{"compound": "orthorhombic NiCo3Si8", "space_group": "Cmmm", "system": "neutral vacancy on the Co sublattice (site 1 of 2), 24-atom cell", "method": "PBEsol", "density of states within about 0.4 eV of the Fermi level [states/eV per atom]": 0.270}
{"compound": "PtNiGe", "space_group": "Pmmn", "system": "Cu substituting for Ni, 25% Cu", "method": "r2SCAN", "density of states within about 0.4 eV of the Fermi level [states/eV per atom]": 0.390}
{"compound": "orthorhombic InTi", "space_group": "Imma", "method": "r2SCAN", "density of states within about 0.4 eV of the Fermi level [states/eV per atom]": 0.737}
{"compound": "L12 tantalum trialuminide", "method": "LAK", "density of states within about 0.4 eV of the Fermi level [states/eV per atom]": 0.487}
{"compound": "tetragonal tungsten silicide", "system": "under -3.6% of biaxial strain in the (001) plane", "method": "RPBE", "density of states within about 0.4 eV of the Fermi level [states/eV per atom]": 0.170}
{"compound": "orthorhombic Al8MoTi3", "space_group": "Imm2", "method": "PBEsol", "density of states within about 0.4 eV of the Fermi level [states/eV per atom]": 0.564}
{"compound": "tetragonal LiCu2Ni", "space_group": "P4/mmm", "method": "PBEsol", "density of states within about 0.4 eV of the Fermi level [states/eV per atom]": 0.448}
{"compound": "tetragonal Cu2NF", "space_group": "P-4m2", "system": "O substituting for F, 12.5% O", "method": "PBEsol", "density of states within about 0.4 eV of the Fermi level [states/eV per atom]": 0.371}